First-principles data

Q: What does PET-OMat-S (machine-learned potential) give for Rh₂Pd₃ [I4/mmm]?
A: The V/N is 15 Å³/atom.

Q: What does PBEsol give for Rh₃Ni [P6̄m2] (remark: not the ground state; doubtful)?
A: The C13 is 189.5 GPa, the C33 is 451.8 GPa, the C44 is 77.94 GPa, the directionally averaged bare plasma frequency is 6.612 eV, the in-plane Drude plasma frequency is 6.561 eV and the free-carrier plasma energy in the c direction is 6.712 eV.